Simulation summary

When I substituting for Te (site 1 of 2) in Zn2SeTe [P2] (1 in 6) is calculated with PBE+D3(BJ) (remark: doubtful: it includes the strain energy of another functional's geometry), the substitution energy is 0.3 eV.